compound, space group, theory, result
Y6CoRh2, P21/c, r2SCAN, principal EFG component Vzz at the Co site 1.90 ×10²¹ V/m²; electric field gradient asymmetry η at the cobalt nucleus 0.36; magnitude of the Co quadrupole coupling constant 19.3 MHz; highest zero-field quadrupole resonance frequency of the Co nuclei 4.09 MHz; principal EFG component Vzz at the Rh site -7.36 ×10²¹ V/m²; electric field gradient asymmetry η at the rhodium nucleus 0.87
monoclinic C7H6N2, P21, r2SCAN+rVV10, effective mass of electrons 3.80 m_e